{"formula": "tetragonal (P42/nmc) ZrO2", "case": "clamped to the polar phase's (101) plane at +2% biaxial strain, in its own lowest orientation", "xc": "r2SCAN+rVV10", "effective coordination number of Zr": 6.4, "average length of bonds to Zr [Å]": 2.151, "effective coordination number of O": 3.2, "average length of bonds to O [Å]": 2.151}